DFT results

## α-GaN, Ta_Ga, charge +1, spin 1/2, about Cs symmetry, nucleus: Ta with 4 N at 1.98 to 2.05 Å, part of the defect and with the most spin
r2SCAN on HSE06 geometries results
remark: transition-metal guests' couplings missed their lab check; the orbital term is left out, and may be large; the isotropic part lacks core polarization; in a test radical the isotropic part was over 25% off the all-electron value
axial ¹⁸¹Ta hyperfine coupling b (A∥ = a + 2b): 45.7 MHz

## non-crystalline GeO₂, reaction Ge-O + HBr → Ge-Br + H-O of one molecule with one Ge-O bond, at one 1.75 Å bond picked for a low transition state, with the attacked Ge bonded to 4 O, and the leaving O to 2 Ge at an angle of 127° to the bond
PBE0-D3(BJ) on r2SCAN+rVV10 geometries results
remark: not checked against measurements; a learned potential made the glass
energy of the molecule beside the bond before it reacts (relative to the free gas and the empty glass): -0.51 eV